Crystal; Space group; Method; Flat-surface absorptance averaged over the solar spectrum [%]; −ε1/ε2 at 1550 nm; Reflectivity R(λ = 1550 nm) [%]; Reflectivity difference ΔR between polarisations at λ = 1550 nm [points]
Nb3Mo3SnSi; R3, #146; r²SCAN+rVV10; 38; 0.00; 67; 2